Compound, System, Functional, Remark, Result
amorphous In₂O₃ (a-In₂O₃), "O atom (bonded to 4 In at 2.07 to 2.28 Å) (the higher in coupling of 2 such), sample 6, generated by quenching, no defect introduced", r2SCAN, such values missed their lab check; a learned potential made the glass, quadrupole coupling C_Q of ¹⁷O 2.14 MHz; field-gradient asymmetry η 0.85
a-In-Ga-O (cation ratio In:Ga = 2:1), "O atom (bonded to 3 In and 1 Ga; 2.51 Å from the defect) at interstitial H (charge -1; as a hydroxyl; nearest metals In at 2.4 Å, In at 2.5 Å, In at 2.5 Å, In at 2.6 Å and Ga at 3.0 Å)", LAK on r²SCAN geometries, "such values missed their lab check; a learned potential made the glass; metals trap two of the electrons, and in HSE06 such forms are almost never as stable as charge +1; includes a lasting rearrangement of the glass", quadrupole coupling C_Q of ¹⁷O -2.63 MHz
a-InGaZnO (In:Ga:Zn = 3:2:1), "O atom (bonded to 3 In and 1 Ga; 3.41 Å from the defect) at an O vacancy holding two H (charge +2; as one H on metal and a hydroxyl; the missing O was bonded to 1 In, 1 Ga and 1 Zn; nearest metals Zn at 1.9 Å, Ga at 1.9 Å, In at 2.3 Å, Ga at 3.3 Å and In at 3.7 Å)", LAK on r²SCAN geometries, such values missed their lab check; a learned potential made the glass, quadrupole coupling C_Q of ¹⁷O 2.62 MHz
a-In-Zn-O (cation ratio In:Zn = 5:1), "O atom (bonded to 2 In and 1 Zn; to 2 In and 2 Zn without the defect; 3.56 Å from the defect) at interstitial H (charge +1; as a hydroxyl; nearest metals In at 2.6 Å, In at 2.6 Å, In at 2.6 Å, In at 2.8 Å and In at 3.4 Å)", HSE06 on r²SCAN geometries, "such values missed their lab check; a learned potential made the glass; the sign means little, as η is near 1", quadrupole coupling C_Q of ¹⁷O 1.32 MHz
amorphous Ga-Zn oxide (Ga:Zn = 5:1), "O atom (bonded to 3 Ga; 3.07 Å from the defect) at an O vacancy holding one H (charge +1; as H on metal; the missing O was bonded to 3 Ga; nearest metals Ga at 1.9 Å, Ga at 2.0 Å, Ga at 2.1 Å, Ga at 3.0 Å and Ga at 3.5 Å)", r2SCAN, such values missed their lab check; a learned potential made the glass, quadrupole coupling C_Q of ¹⁷O 2.32 MHz; field-gradient asymmetry η 0.55
a-Ga-Zn-O (cation ratio Ga:Zn = 2:1), "O atom (bonded to 2 Ga and 1 Zn; 3.52 Å from the defect) at interstitial H (charge -1; as a hydroxyl; nearest metals Ga at 2.4 Å, Ga at 2.6 Å, Ga at 2.9 Å, Zn at 3.0 Å and Ga at 3.1 Å)", LAK on r²SCAN geometries, such values missed their lab check; a learned potential made the glass; metals trap two of the electrons, quadrupole coupling C_Q of ¹⁷O 4.35 MHz
a-Ga-Zn-O (cation ratio Ga:Zn = 1:2), "O atom (bonded to 1 Ga and 3 Zn at 1.86 to 2.05 Å), sample 6, generated by quenching, no defect introduced", r2SCAN, such values missed their lab check; a learned potential made the glass, quadrupole coupling C_Q of ¹⁷O -3.14 MHz; field-gradient asymmetry η 0.32
a-In-Ga-O (cation ratio In:Ga = 1:5), "O atom (bonded to 3 Ga; 3.97 Å from the defect) at an O vacancy holding two H (charge +2; as one H on metal and a hydroxyl; the missing O was bonded to 3 Ga; nearest metals Ga at 1.9 Å, Ga at 1.9 Å, Ga at 3.1 Å, Ga at 3.8 Å and Ga at 3.9 Å)", LAK on r²SCAN geometries, such values missed their lab check; a learned potential made the glass, quadrupole coupling C_Q of ¹⁷O 6.53 MHz
a-In-Ga-O (cation ratio In:Ga = 1:2), "O atom (of a hydroxyl; neighbours Ga at 1.94 Å (which has 4 O), In at 2.13 Å (6 O); H at 0.984 Å; 0.98 Å from the defect) at interstitial H (charge -1; as a hydroxyl; nearest metals Ga at 2.5 Å, In at 2.6 Å, Ga at 2.8 Å, In at 2.9 Å and Ga at 2.9 Å)", r2SCAN, "such values missed their lab check; a learned potential made the glass; metals trap two of the electrons, and in HSE06 such forms are almost never as stable as charge +1; includes a lasting rearrangement of the glass", quadrupole coupling C_Q of ¹⁷O 6.89 MHz; field-gradient asymmetry η 0.55
amorphous Ga₂O₃ (a-Ga₂O₃), "O atom (bonded to 4 Ga; to 3 Ga without the defect; 3.95 Å from the defect) at an O vacancy holding one H (charge +1; as H on metal; the missing O was bonded to 3 Ga; nearest metals Ga at 1.8 Å, Ga at 2.2 Å, Ga at 2.3 Å, Ga at 3.1 Å and Ga at 3.6 Å)", r2SCAN, "such values missed their lab check; a learned potential made the glass; the sign means little, as η is near 1", quadrupole coupling C_Q of ¹⁷O -2.31 MHz; field-gradient asymmetry η 0.92
a-In-Zn-O (cation ratio In:Zn = 1:1), "O atom (bonded to 4 Zn; 3.41 Å from the defect) at interstitial H (charge +1; as a hydroxyl; nearest metals Zn at 2.3 Å, Zn at 2.3 Å, Zn at 2.6 Å, Zn at 2.9 Å and In at 3.0 Å)", HSE06 on r²SCAN geometries, such values missed their lab check; a learned potential made the glass, quadrupole coupling C_Q of ¹⁷O 1.98 MHz
a-InGaZnO (In:Ga:Zn = 2:3:1), "O atom (bonded to 2 Ga and 1 Zn; 1.84 Å from the defect) at interstitial H (charge -1; as a hydroxyl; nearest metals Zn at 2.3 Å, Ga at 2.5 Å, In at 2.7 Å, In at 3.0 Å and Ga at 3.1 Å)", r2SCAN, "such values missed their lab check; a learned potential made the glass; it may ionize in a larger cell; metals trap two of the electrons, and in HSE06 such forms are almost never as stable as charge +1; includes a lasting rearrangement of the glass", quadrupole coupling C_Q of ¹⁷O -5.03 MHz; field-gradient asymmetry η 0.73
a-InGaZnO (In:Ga:Zn = 5:1:6), "O atom (bonded to 3 In and 1 Ga; 3.50 Å from the defect) at interstitial H (charge -1; as a hydroxyl; nearest metals Zn at 2.6 Å, In at 2.7 Å, Ga at 2.8 Å, In at 2.9 Å and In at 2.9 Å)", LAK on r²SCAN geometries, "such values missed their lab check; a learned potential made the glass; it may ionize in a larger cell; metals trap two of the electrons, and in HSE06 such forms are almost never as stable as charge +1", quadrupole coupling C_Q of ¹⁷O 3.34 MHz
a-In-Ga-O (cation ratio In:Ga = 3:1), "O atom (bonded to 3 In at 2.08 to 2.12 Å), sample 5, generated by quenching, no defect introduced", r2SCAN, such values missed their lab check; a learned potential made the glass, quadrupole coupling C_Q of ¹⁷O 4.00 MHz; field-gradient asymmetry η 0.06
amorphous In-Zn oxide (In:Zn = 1:3), "O atom (bonded to 1 In and 3 Zn at 1.91 to 2.13 Å), defect-free, quenched sample 6", r2SCAN, such values missed their lab check; a learned potential made the glass, quadrupole coupling C_Q of ¹⁷O 1.73 MHz; field-gradient asymmetry η 0.49
amorphous In-Zn oxide (In:Zn = 1:2), "O atom (bonded to 3 In and 1 Zn; 3.17 Å from the defect) at an O vacancy (charge 0; the missing O was bonded to 2 In and 2 Zn; nearest metals In at 1.5 Å, Zn at 1.9 Å, Zn at 2.4 Å, In at 2.5 Å and Zn at 2.9 Å)", HSE06 on r²SCAN geometries, such values missed their lab check; a learned potential made the glass; includes a lasting rearrangement of the glass, quadrupole coupling C_Q of ¹⁷O -3.80 MHz
a-InGaZnO (In:Ga:Zn = 1:4:1), "O atom (bonded to 1 In and 2 Ga; 2.69 Å from the defect) at interstitial H (charge +1; as a hydroxyl; nearest metals Ga at 2.4 Å, In at 2.8 Å, Ga at 2.8 Å, Ga at 3.0 Å and In at 3.1 Å)", LAK on r²SCAN geometries, such values missed their lab check; a learned potential made the glass, quadrupole coupling C_Q of ¹⁷O -4.26 MHz
a-In-Ga-O (cation ratio In:Ga = 1:1), "O atom (bonded to 1 In and 2 Ga at 1.86 to 2.03 Å), sample 8, generated by quenching, no defect introduced", HSE06 on r²SCAN geometries, such values missed their lab check; a learned potential made the glass, quadrupole coupling C_Q of ¹⁷O 4.38 MHz
a-Ga-Zn-O (cation ratio Ga:Zn = 1:5), "O atom (bonded to 1 Ga and 3 Zn; 3.64 Å from the defect) at interstitial H (charge -1; as H on metal; nearest metals Zn at 1.6 Å, Zn at 1.6 Å, Zn at 2.8 Å, Zn at 2.9 Å and Zn at 3.2 Å)", LAK on r²SCAN geometries, such values missed their lab check; a learned potential made the glass; usually not the lowest form at this charge; includes a lasting rearrangement of the glass, quadrupole coupling C_Q of ¹⁷O 3.33 MHz
a-InGaZnO (In:Ga:Zn = 3:1:2), "O atom (bonded to 2 In, 1 Ga and 1 Zn; 3.30 Å from the defect) at an O vacancy with one H 3.3 Å away (charge -1; as H on metal; the missing O was bonded to 3 In and 1 Zn; the metals nearest to the vacant site are In at 1.7 Å, In at 2.1 Å, In at 2.5 Å, In at 2.7 Å and Zn at 3.7 Å)", r2SCAN, "such values missed their lab check; a learned potential made the glass; it may ionize in a larger cell; metals trap two of the electrons, and in HSE06 such forms are almost never as stable as charge +1", quadrupole coupling C_Q of ¹⁷O 3.18 MHz; field-gradient asymmetry η 0.63
amorphous InGaZnO4 (cooled at 270 K/ps), "O atom (bonded to 3 In and 1 Ga; 2.91 Å from the defect) at an O vacancy with one H 4.0 Å away (charge -1; as H on metal; the missing O was bonded to 2 In and 1 Ga; the metals nearest to the vacant site are Zn at 1.7 Å, In at 2.0 Å, In at 2.5 Å, Zn at 3.0 Å and Ga at 3.5 Å)", r2SCAN, "such values missed their lab check; a learned potential made the glass; it may ionize in a larger cell; metals trap two of the electrons, and in HSE06 such forms are almost never as stable as charge +1", quadrupole coupling C_Q of ¹⁷O 2.07 MHz; field-gradient asymmetry η 0.39
a-InGaZnO (In:Ga:Zn = 1:1:4), "O atom (bonded to 1 In, 1 Ga and 1 Zn at 1.82 to 2.07 Å), sample 5, generated by quenching, no defect introduced", r2SCAN, such values missed their lab check; a learned potential made the glass, quadrupole coupling C_Q of ¹⁷O 4.90 MHz; field-gradient asymmetry η 0.51
a-In-Zn-O (cation ratio In:Zn = 1:5), "O atom (bonded to 4 Zn; 2.69 Å from the defect) at two interstitial H from a split H2 (charge 0; as one H on metal and a hydroxyl; the metals nearest to either H are Zn at 1.7 Å, Zn at 1.7 Å, Zn at 2.3 Å, Zn at 2.4 Å and Zn at 2.6 Å)", HSE06 on r²SCAN geometries, such values missed their lab check; a learned potential made the glass, quadrupole coupling C_Q of ¹⁷O 2.64 MHz
a-In-Zn-O (cation ratio In:Zn = 2:1), "O atom (bonded to 4 In and 1 Zn at 2.08 to 2.43 Å), sample 4, generated by quenching, no defect introduced", HSE06 on r²SCAN geometries, "such values missed their lab check; a learned potential made the glass; the sign means little, as η is near 1", quadrupole coupling C_Q of ¹⁷O 1.97 MHz
amorphous In-Ga-Zn oxide (In:Ga:Zn = 1:1:2), "O atom (bonded to 2 Ga and 2 Zn at 1.96 to 2.07 Å), defect-free, quenched sample 7", r2SCAN, such values missed their lab check; a learned potential made the glass, quadrupole coupling C_Q of ¹⁷O 3.40 MHz; field-gradient asymmetry η 0.34
a-InGaZnO (In:Ga:Zn = 1:2:1), "O atom (bonded to 1 In, 1 Ga and 1 Zn; 3.66 Å from the defect) at interstitial H (charge -1; as a hydroxyl; nearest metals Ga at 2.4 Å, Zn at 2.6 Å, In at 3.0 Å, Ga at 3.1 Å and Ga at 3.5 Å)", HSE06 on r²SCAN geometries, "such values missed their lab check; a learned potential made the glass; it may ionize in a larger cell; metals trap two of the electrons, and in HSE06 such forms are almost never as stable as charge +1", quadrupole coupling C_Q of ¹⁷O 4.92 MHz
a-InGaZnO (In:Ga:Zn = 4:1:1), "O atom (bonded to 2 In and 1 Ga; 1.79 Å from the defect) at interstitial H (charge -1; as a hydroxyl; nearest metals In at 2.6 Å, In at 2.6 Å, In at 2.7 Å, Ga at 3.1 Å and In at 3.1 Å)", r2SCAN, "such values missed their lab check; a learned potential made the glass; metals trap two of the electrons, and in HSE06 such forms are almost never as stable as charge +1; includes a lasting rearrangement of the glass", quadrupole coupling C_Q of ¹⁷O -4.28 MHz; field-gradient asymmetry η 0.56
a-InGaZnO (In:Ga:Zn = 2:1:1), "O atom (bonded to 1 In, 1 Ga and 1 Zn; 3.73 Å from the defect) at an O vacancy (charge +2; the missing O was bonded to 1 In, 2 Ga and 1 Zn; nearest metals Ga at 2.1 Å, Ga at 2.3 Å, In at 2.7 Å, Ga at 3.0 Å and Zn at 3.0 Å)", LAK on r²SCAN geometries, such values missed their lab check; a learned potential made the glass; includes a lasting rearrangement of the glass, quadrupole coupling C_Q of ¹⁷O 4.51 MHz